cubic perovskite AgTaO3 / DFT-PBEsol / stiffness matrix element C44 57.36 GPa / Poisson's ratio from the Hill-averaged bulk and shear moduli 0.319 / speed of sound (longitudinal, polycrystalline) 6.176 km s⁻¹ / speed of sound (shear waves, polycrystal) 3.185 km s⁻¹ / Debye temperature from elastic constants 459.0 K
cadmium copper oxide (CdCu7O8) (P3m1, no. 156) / MACE-MPA-0 (machine-learned potential) / stiffness matrix element C44 12.91 GPa / Poisson's ratio from the Hill-averaged bulk and shear moduli 0.442 / speed of sound (longitudinal, polycrystalline) 4.880 km s⁻¹ / speed of sound (shear waves, polycrystal) 1.575 km s⁻¹ / Debye temperature from elastic constants 232.2 K
lead oxide (PbO) (P4/nmm, no. 129) / r2SCAN+rVV10 / stiffness matrix element C44 6.79 GPa / Poisson's ratio from the Hill-averaged bulk and shear moduli 0.282
Mg-Au-Sn compound MgAu5Sn (P4/mmm, no. 123) / PET-OMat-S (machine-learned potential) / stiffness matrix element C44 18.05 GPa / Poisson's ratio from the Hill-averaged bulk and shear moduli 0.420 / speed of sound (longitudinal, polycrystalline) 2.859 km s⁻¹ / speed of sound (shear waves, polycrystal) 1.062 km s⁻¹ / Debye temperature from elastic constants 132.2 K
sodium tantalum oxide (NaTaO2) (P6_3/mmc, no. 194) / SevenNet-0+D3(BJ) (machine-learned potential) / stiffness matrix element C44 96.81 GPa / Poisson's ratio from the Hill-averaged bulk and shear moduli 0.300 / speed of sound (longitudinal, polycrystalline) 5.564 km s⁻¹ / speed of sound (shear waves, polycrystal) 2.975 km s⁻¹ / Debye temperature from elastic constants 447.5 K
Sr-Pd-Ag compound Sr4PdAg3 (R-3m, no. 166) / PET-OMat-S (machine-learned potential) / stiffness matrix element C44 13.68 GPa / Poisson's ratio from the Hill-averaged bulk and shear moduli 0.311 / speed of sound (longitudinal, polycrystalline) 3.036 km s⁻¹ / speed of sound (shear waves, polycrystal) 1.590 km s⁻¹ / Debye temperature from elastic constants 171.6 K
L10 NbIr / PET-OMat-S (machine-learned potential) / stiffness matrix element C44 116.4 GPa / Poisson's ratio from the Hill-averaged bulk and shear moduli 0.331 / speed of sound (longitudinal, polycrystalline) 5.045 km s⁻¹ / speed of sound (shear waves, polycrystal) 2.538 km s⁻¹ / Debye temperature from elastic constants 335.0 K
strontium indium vanadium fluoride (SrInVF6) (P312, no. 149) / SevenNet-l3i5 (machine-learned potential) / stiffness matrix element C44 7.76 GPa / Poisson's ratio from the Hill-averaged bulk and shear moduli 0.367 / speed of sound (longitudinal, polycrystalline) 3.076 km s⁻¹ / speed of sound (shear waves, polycrystal) 1.410 km s⁻¹ / Debye temperature from elastic constants 173.9 K
Mg2PbH6 (P-31m) / PET-MAD-S 1.6 (machine-learned potential) / stiffness matrix element C44 30.05 GPa / Poisson's ratio from the Hill-averaged bulk and shear moduli 0.261 / speed of sound (longitudinal, polycrystalline) 4.167 km s⁻¹ / speed of sound (shear waves, polycrystal) 2.371 km s⁻¹ / Debye temperature from elastic constants 337.4 K
ZnSnO3 (R32), on the lattice of ZnPbO3 / SevenNet-l3i5 (machine-learned potential) / stiffness matrix element C44 24.73 GPa / Poisson's ratio from the Hill-averaged bulk and shear moduli 0.378 / speed of sound (longitudinal, polycrystalline) 4.611 km s⁻¹ / speed of sound (shear waves, polycrystal) 2.041 km s⁻¹ / Debye temperature from elastic constants 291.8 K
SrCu2GeSb2 (P-3m1, no. 164), on the lattice of SrCu2SnSb2 / PET-MAD-S 1.6 (machine-learned potential) / stiffness matrix element C44 14.29 GPa / Poisson's ratio from the Hill-averaged bulk and shear moduli 0.321 / speed of sound (longitudinal, polycrystalline) 3.168 km s⁻¹ / speed of sound (shear waves, polycrystal) 1.626 km s⁻¹ / Debye temperature from elastic constants 186.3 K
In6Al2Sb3As5 (R3m, no. 160) / PET-OMat-S (machine-learned potential) / stiffness matrix element C44 21.69 GPa / Poisson's ratio from the Hill-averaged bulk and shear moduli 0.279 / HV (empirical estimate) 3.601 GPa / speed of sound (longitudinal, polycrystalline) 3.931 km s⁻¹ / speed of sound (shear waves, polycrystal) 2.176 km s⁻¹ / Debye temperature from elastic constants 230.9 K